Simulation summary

Q: What does SevenNet-0 (machine-learned potential) give for Lu2TaBiO8 (space group C2)?
A: The lowest optical phonon at the zone centre (negative if imaginary) is 76.76 cm⁻¹.

Task: estimate the r²SCAN result for Ni2PtCo (space group P4/mmm).
Answer: lowest optical phonon at the zone centre (negative if imaginary) 151.6 cm⁻¹

Q: What does vdW-DF2 give for Y3GaN (space group Pm-3m)?
A: The lowest optical phonon at the zone centre (negative if imaginary) is 90.90 cm⁻¹.

Q: What does GGA-PBEsol give for LiO (space group P-6m2)?
A: The lowest optical phonon at the zone centre (negative if imaginary) is 224.8 cm⁻¹.

Task: estimate the r²SCAN result for CoPt2Ni (space group P2/m) ((001) in-plane biaxial strain of +2.4%).
Answer: lowest optical phonon at the zone centre (negative if imaginary) 82.41 cm⁻¹

Q: What does r²SCAN give for AuAlS2 (space group C2/c) ((001) in-plane biaxial strain of +0.75%)?
A: The lowest optical phonon at the zone centre (negative if imaginary) is 55.52 cm⁻¹, the mean electronic relative permittivity is 7.691 and the long-wavelength refractive index (mean over directions) is 2.773.

Q: What does r2SCAN+D3(BJ) give for H2GaBr5 (space group P1)?
A: The lowest optical phonon at the zone centre (negative if imaginary) is 32.01 cm⁻¹.

Q: What does r2SCAN+D3(BJ) give for ZrSeTe (space group P63mc)?
A: The lowest optical phonon at the zone centre (negative if imaginary) is 16.56 cm⁻¹.

Q: What does PET-MAD-S 1.6 (machine-learned potential) give for ordered Si0.5Ge0.5 (space group P63mc) ((10-10) in-plane biaxial strain of -0.5%)?
A: The lowest optical phonon at the zone centre (negative if imaginary) is 64.63 cm⁻¹.

Task: estimate the r²SCAN result for CdMgSSe (space group Cm).
Answer: lowest optical phonon at the zone centre (negative if imaginary) 38.45 cm⁻¹

Task: estimate the SevenNet-0 (machine-learned potential) result for Pb4SeTe3 (space group P4/mmm).
Answer: lowest optical phonon at the zone centre (negative if imaginary) -26.93 cm⁻¹

Q: What does GGA-PBEsol give for Zr2Ti2PbGa (space group I4mm)?
A: The lowest optical phonon at the zone centre (negative if imaginary) is 81.79 cm⁻¹.

Task: estimate the SevenNet-l3i5 (machine-learned potential) result for BaPdO3 (space group P6322).
Answer: lowest optical phonon at the zone centre (negative if imaginary) -59.74 cm⁻¹

Q: What does GGA-PBEsol give for K4PdPtH4 (space group Cmmm)?
A: The lowest optical phonon at the zone centre (negative if imaginary) is 35.74 cm⁻¹.

Task: estimate the GGA-PBEsol result for Ta3FeRh2 (space group P4/mmm).
Answer: lowest optical phonon at the zone centre (negative if imaginary) 67.95 cm⁻¹

Q: What does GGA-PBEsol give for InAl2NAs2 (space group Imm2)?
A: The lowest optical phonon at the zone centre (negative if imaginary) is 92.71 cm⁻¹.